{"formula": "hexagonal CaZnPb", "sg": "P63mc", "xc": "PBEsol", "energy of formation [eV/atom]": -0.41}
{"formula": "cubic calcium hexafluorozirconate(001) surface", "case": "12.8 Å thick film", "xc": "HISS", "electron affinity [eV]": 1.91}